HSE06 gives Cl substituting for O (Cl_O) in Al1 N1 O1 Zn1 (space group Pmc2_1) (1/8 substitution) (remark: doubtful: it includes the strain energy of another functional's geometry) a substitution energy E_sub of 5.6 eV.

r2SCAN gives Co substituting for Rh (Co_Rh) in C1 Mg1 Ni1 Rh2 (space group P4/mmm) (1/12 substitution) a substitution energy E_sub of 0.9 eV.

MACE-MPA-0 (machine-learned potential) gives Pb substituting for Sn in TiPt6Sn (space group P4/mmm) (1 in 4) a substitution energy E_sub of 1.1 eV.

PBEsol predicts that Zn substituting for Al (Zn_Al) (site 2 of 2) in Al3 Fe4 Ge1 (space group P4/mmm) (1/12 substitution) has a substitution energy E_sub of 1.2 eV.

r2SCAN gives Mn substituting for Ti (Mn_Ti) (site 2 of 2) in Ir3 Rh3 Ti2 (space group P-6m2) (1/6 substitution) a substitution energy E_sub of 1.9 eV.

HSE06 predicts that Se substituting for As in La2AsSb (space group R-3m) (1 in 7) (remark: doubtful: it includes the strain energy of another functional's geometry) has a substitution energy E_sub of -1.3 eV.

r2SCAN predicts that Ag substituting for Ni (Ag_Ni) (next to 10 Cu and 2 Ni) in Cu7 Ni5 (space group C2/m) (1/15 substitution) has a substitution energy E_sub of 0.5 eV.

MACE-MPA-0 (machine-learned potential) predicts that Mn substituting for Mg (Mn_Mg) in Mg1 Sn2 (space group R32) (1/8 substitution) has a substitution energy E_sub of 0.9 eV.

HSE06 predicts that Bi substituting for Sb (Bi_Sb) (site 1 of 3) in ordered AlAs0.5Sb0.5 (space group Cm) (1/8 substitution) has a substitution energy E_sub of 0.5 eV.

PBEsol gives Zn substituting for Sn (Zn_Sn) in Sb2 Sn1 Zr5 (space group C2/c) (1/4 substitution) a substitution energy E_sub of 0.2 eV.

HSE06 predicts that Ge substituting for C (Ge_C) in Be1 C1 N2 (space group I-4m2) (1/9 substitution) (remark: doubtful: it includes the strain energy of another functional's geometry) has a substitution energy E_sub of 4.2 eV.

PBEsol gives Al substituting for Pb (Al_Pb) in Cl6 Cs1 In1 Pb1 (space group P312) (1/6 substitution) a substitution energy E_sub of -0.1 eV.

PET-MAD-S 1.6 (machine-learned potential) predicts that Sn substituting for Pd (Sn_Pd) in L12 PdCu3 (1/8 substitution) has a substitution energy E_sub of 0.6 eV.

MACE-MPA-0 (machine-learned potential) predicts that Ge substituting for As (Ge_As) (site 2 of 3) in As4 Co3 La2 Mn1 (space group P-4m2) (1/16 substitution) (remark: not the ground state) has a substitution energy E_sub of 0.5 eV.

HSE06 predicts that Cd substituting for Ga in Y3GaO (space group Cmcm) (1 in 6) (remark: doubtful: it includes the strain energy of another functional's geometry) has a substitution energy E_sub of 0.9 eV.

WC predicts that Cu substituting for Pt (Cu_Pt) in PtCoO2 delafossite (1/7 substitution) (remark: doubtful: it includes the strain energy of another functional's geometry) has a substitution energy E_sub of 0.2 eV.

PBEsol predicts that B substituting for N (B_N) in Ti2ZnN MAX phase (1/8 substitution) has a substitution energy E_sub of 3.4 eV.

vdW-DF-cx gives Al substituting for Be (Al_Be) in As1 Be1 P1 Sn1 (space group Cc) (1/8 substitution) (remark: doubtful: it includes the strain energy of another functional's geometry) a substitution energy E_sub of 0.4 eV.

optB88-vdW predicts that Pb substituting for In (Pb_In) in D019 Ti3In (space group P6_3/mmc) (1/6 substitution) (remark: doubtful: it includes the strain energy of another functional's geometry) has a substitution energy E_sub of 0.2 eV.

BEEF-vdW gives P substituting for Se (P_Se) (site 1 of 2) in 4Hb-TaSe2 (space group P6_3/mmc) (1/24 substitution) (remark: doubtful: it includes the strain energy of another functional's geometry) a substitution energy E_sub of 0.7 eV.

r2SCAN+SOC gives As substituting for S (As_S) in C1 S1 Sc2 (space group P6_3/mmc) (1/8 substitution) a substitution energy E_sub of 2.9 eV.

HSE06 predicts that W substituting for V (site 2 of 3) in Ba2V3O9 (space group P21) (1 in 6) (remark: doubtful: the run may have ended in a false, metastable or unconverged electronic or spin state) has a substitution energy E_sub of 1.7 eV.

r2SCAN gives P substituting for C (P_C) (next to 3 Ge and 1 Si) in C1 Ge3 Si1 (space group Cm) (1/6 substitution) a substitution energy E_sub of -1.2 eV.

PET-OMat-S (machine-learned potential) gives Zn substituting for Fe (Zn_Fe) (next to 4 B, 8 Co, 1 Fe and 2 Ni) in B4 Co4 Fe3 Ni1 (space group Cmm2) (1/9 substitution) a substitution energy E_sub of 0.8 eV.

r2SCAN gives Sn substituting for Sb in Zr5Al2Sb (space group Fmmm) (1 in 4) a substitution energy E_sub of 0.8 eV.

LDA gives I substituting for S (I_S) (site 4 of 4) in In5 Rb1 S8 (space group C2/m) (1/16 substitution) (remark: doubtful: it includes the strain energy of another functional's geometry) a substitution energy E_sub of 0.7 eV.

HSE06 predicts that Li substituting for Cu in Ag5Cu (space group P-3m1) (1 in 4) has a substitution energy E_sub of -0.7 eV.

HSE06 predicts that Zr substituting for Ta (Zr_Ta) in Al2 Ru3 Ta1 (space group P4/mmm) (1/4 substitution) has a substitution energy E_sub of 0.3 eV.

optB88-vdW predicts that In substituting for Sn (In_Sn) in Ge11 Sn1 (space group Cm) (1/4 substitution) (remark: doubtful: it includes the strain energy of another functional's geometry) has a substitution energy E_sub of 0.4 eV.

PET-OMat-S (machine-learned potential) predicts that Zr substituting for Zn (Zr_Zn) in Ga1 In1 O4 Zn1 (space group R3m) (1/7 substitution) has a substitution energy E_sub of -3.0 eV.

r2SCAN gives Zr substituting for La (Zr_La) (3-fold site) in La7 Pt2 Te2 (space group Imm2) (1/21 substitution) a substitution energy E_sub of 1.6 eV.

r2SCAN+rVV10 gives Ir substituting for vanadium (Ir_V) in Ni3 O8 V2 (space group Cmce) (1/4 substitution) a substitution energy E_sub of 8.4 eV.